Calculated properties

Cu(111)/w-Al0.86B0.14N(0001)/Cu(111) capacitor in short circuit, 8 cation planes thick, ordered alloy with zigzag chains of the rarer cation, fcc Cu strained to fit the film, abrupt single-domain model | r2SCAN+rVV10 (remark: the same calculation in HSE06 missed its lab check; the electrode is strained by up to 6.1%) | electron barrier height for polarization directed away from the interface: 3.70 eV | electron barrier height for polarization directed toward the interface: 3.09 eV | hole Schottky barrier height with polarization pointing away from the interface: 1.41 eV | Schottky barrier for holes Φ_Bp (P toward the contact): 2.02 eV
TiN/o-ZrO2/TiN stack in short circuit ((001)-oriented Pca2_1 film, Ti-terminated (111) electrodes), 8 cation planes thick, rock-salt TiN strained to fit the film, abrupt single-domain model, polarization counted from cubic fluorite, with 1/2 O added for each outermost cation at its top interface, polarized away from the top interface | PBEsol on r2SCAN+rVV10 geometries (remark: the same calculation in HSE06 missed its lab check; a band edge is near the Fermi level in r2SCAN+rVV10, so carriers may spill into the film; electrons in the film probably pin an interface's barrier) | electron barrier height for polarization directed away from the interface: 0.48 eV | electron barrier height for polarization directed toward the interface: 0.24 eV | hole Schottky barrier height with polarization pointing away from the interface: 3.38 eV | Schottky barrier for holes Φ_Bp (P toward the contact): 3.62 eV
MFM capacitor at V = 0 (film: Pca21 ZrO2 (001), both electrodes: W (110)), 8 cation planes thick, bcc W strained to fit the film, abrupt single-domain model, polarization counted from cubic fluorite, with 1/2 N added for each outermost cation at its top interface, polarized away from the top interface | TASK on r2SCAN+rVV10 geometries (remark: the same calculation in HSE06 missed its lab check) | electron barrier height for polarization directed away from the interface: 1.82 eV | electron barrier height for polarization directed toward the interface: 2.23 eV | hole Schottky barrier height with polarization pointing away from the interface: 3.31 eV | Schottky barrier for holes Φ_Bp (P toward the contact): 2.90 eV
MFM capacitor at V = 0 (film: Pca21 Hf0.5Zr0.5O2 (001), both electrodes: Mo (110)), 8 cation planes thick, ordered alloy, bcc Mo strained to fit the film, abrupt single-domain model, polarization counted from cubic fluorite, with Zn in place of all the outermost cations and 1 O removed for each outermost cation at its top interface, polarized away from the top interface | HSE06 band edges on the r2SCAN+rVV10 line-up (remark: this method missed its lab check) | electron barrier height for polarization directed away from the interface: 2.82 eV | electron barrier height for polarization directed toward the interface: 1.80 eV | hole Schottky barrier height with polarization pointing away from the interface: 2.97 eV | Schottky barrier for holes Φ_Bp (P toward the contact): 3.99 eV